First-principles data

orthorhombic Cu$_{2}$CsCl$_{3}$ in No. 63
functional: HSEsol
net magnetization: 0.00 μB per atom

tetragonal VNbCrO$_{6}$ in No. 113
functional: r2SCAN+U
net magnetization: 0.44 μB per atom

orthorhombic TiAsSe in No. 71
functional: r2SCAN
net magnetization: 0.00 μB per atom

tetragonal Ni$_{4}$ScSi$_{4}$ in No. 123
functional: r2SCAN
net magnetization: 0.00 μB per atom

monoclinic Y$_{3}$SbSe$_{6}$ in No. 11
functional: r2SCAN+D4
net magnetization: 0.00 μB per atom

tetragonal Bi$_{2}$PdTi$_{4}$Sc in No. 140
functional: PBE
net magnetization: 0.25 μB per atom

ThReSi in I41md
functional: r2SCAN
net magnetization: 0.00 μB per atom

CuMn2O4 in I41/a
functional: r2SCAN+U
net magnetization: 1.00 μB per atom

monoclinic Cr$_{2}$Cs$_{2}$Cl$_{5}$F in No. 9
functional: r2SCAN+U+rVV10
net magnetization: 0.00 μB per atom

antifluorite Rh$_{2}$P
functional: r2SCAN
net magnetization: 0.00 μB per atom

hexagonal In$_{2}$Eu in No. 194
functional: r2SCAN
net magnetization: 2.34 μB per atom

cubic BiAgS$_{2}$ in No. 227
functional: PBE
net magnetization: 0.00 μB per atom